Calculated properties

Calculations on an In atom (bonded to 4 O; to 5 O without the defect; 2.06 Å from the defect) at an O vacancy (charge 0; the missing O was bonded to 1 In, 1 Ga and 1 Zn; nearest metals Ga at 1.5 Å, Zn at 1.7 Å, In at 2.1 Å, Ga at 2.8 Å and Ga at 3.3 Å) in underdense amorphous InGaZnO4 of density 5.53 g/cm³ with DFT-r2SCAN (remark: not checked against measurements; a learned potential made the glass; with the core hole its sign may differ) yield an initial-state In 1s core-level shift (CLS) from the mean In binding energy in the defect-free film of 0.67 eV and an In 1s BE shift (initial state only, same atom, defective minus pristine) of 0.43 eV.